DFT results

With r²SCAN, we obtain for an extra Rh atom in organosilicate glass (SiCOH) whose bridges are one-quarter CH2 (q = 0, average of the lowest-energy sites of the cells) (remark: not checked against measurements; the glass is a bond-switching model) a solution energy with bulk rhodium as the reference state of 3.31 eV and an E_sol (ref. free Rh atom) of -2.10 eV.